Simulation summary

| Formula | System | Theory | Remark | Result |
|---|---|---|---|---|
| (CH3)3CN on the (110) surface of tungsten | - | rev-vdW-DF2 | - | Bader net charge Q_ads -0.96 e; work-function difference between the surface with and without the adsorbate, one adsorbate per 1.14 nm² -0.59 eV; highest-frequency harmonic mode of the adsorbate 3010 1/cm |
| RhF2/RhAl(110) with mixed Al/Rh termination | - | rev-vdW-DF2 | - | Bader net charge Q_ads -1.26 e; work-function difference between the surface with and without the adsorbate, one adsorbate per 1.01 nm² 0.01 eV; highest-frequency harmonic mode of the adsorbate 441 1/cm |
| AlCl3 on AlN(10-10) with every top Al capped by one OH and every top N capped by one H | coverage 1.08 per nm², intact | r2SCAN+rVV10 | the surface is metastable, as it has a lower form; a bond of the surface opens | sum of the net atomic Bader charges over the adsorbate 0.02 e; adsorption-induced vacuum level shift 1.32 eV |
| CH2C(CH)N on Si-terminated CoSi2(111) | - | rev-vdW-DF2 | - | Bader net charge Q_ads -2.23 e; work-function difference between the surface with and without the adsorbate, one adsorbate per 1.12 nm² -0.41 eV; highest-frequency harmonic mode of the adsorbate 3059 1/cm |
| CO adsorbed on Rh(111) with an N precoverage of 4.0 nm⁻² | 1.01 nm² cell | rev-vdW-DF2 | - | Bader net charge Q_ads -0.08 e; ΔΦ_ads 0.08 eV; highest-frequency harmonic mode of the adsorbate 2010 1/cm |
| α-cristobalite SiO2(101) (4.9 single silanols per nm²) with adsorbed CF3CH2OH | coverage 0.61 per nm², intact | r2SCAN+rVV10 | - | sum of the net atomic Bader charges over the adsorbate 0.00 e; adsorption-induced vacuum level shift -0.08 eV |
| CCHCHC(C)O on the (211) surface of iridium | - | rev-vdW-DF2 | - | Bader net charge Q_ads -1.03 e; work-function difference between the surface with and without the adsorbate, one adsorbate per 1.09 nm² -0.34 eV; highest-frequency harmonic mode of the adsorbate 3056 1/cm |
| BCl3 adsorbed on fluorinated bixbyite In2O3(111), with 3.4 bridging F per nm² | coverage 0.56 per nm², intact | r2SCAN+rVV10 | - | sum of the net atomic Bader charges over the adsorbate 0.17 e; adsorption-induced vacuum level shift 0.22 eV |
| SiH(NMe2)3 adsorbed on fluorinated monoclinic HfO2(-111), with 18.3 F per nm² | coverage 0.76 per nm², intact | r2SCAN+rVV10 | the surface is metastable, as it has a lower form; a bond of the surface opens | sum of the net atomic Bader charges over the adsorbate 0.31 e; adsorption-induced vacuum level shift -2.84 eV |
| SiH3(NMe2) adsorbed on Si(111), with one Cl on each top Si atom | coverage 0.87 per nm², intact | r2SCAN+rVV10 | - | sum of the net atomic Bader charges over the adsorbate 0.03 e; adsorption-induced vacuum level shift -0.10 eV |
| GeH4 adsorbed on bare Cu(111) | coverage 1.14 per nm², intact | r2SCAN+rVV10 | at best metastable, as a reacted form is lower in r2SCAN+rVV10 | sum of the net atomic Bader charges over the adsorbate 0.02 e; change in work function on adsorption (ΔΦ) -0.56 eV |
| Mo(C6H6) adsorbed on Mo(321) | - | rev-vdW-DF2 | - | Bader net charge Q_ads -1.21 e; work-function difference between the surface with and without the adsorbate, one adsorbate per 1.11 nm² -0.55 eV; highest-frequency harmonic mode of the adsorbate 3070 1/cm |